With PBEsol on HSE06 geometries, we obtain for interstitial H (charge +1; 6.9 Å into the amorphous InGaZn4O7 from the interface; nearest its centre are H at 0.0 Å, O at 1.0 Å and O at 2.1 Å) in a stack of a-Al₂O₃/a-InGaZn₄O₇ stack (remark: atoms' shifts narrowly missed their lab check; one small model of the interface; atoms move off their sites) an initial-state Zn 2p binding-energy shift caused by the defect (one atom 2.9 Å from the defect's centre) of 0.82 eV, an initial-state Zn 2p binding-energy shift caused by the defect (one atom 3.1 Å from the defect's centre) of 0.12 eV, an initial-state In 3d binding-energy shift caused by the defect (one atom 3.3 Å from the defect's centre) of 0.18 eV and an initial-state Zn 2p binding-energy shift caused by the defect (one atom 3.4 Å from the defect's centre) of 0.22 eV.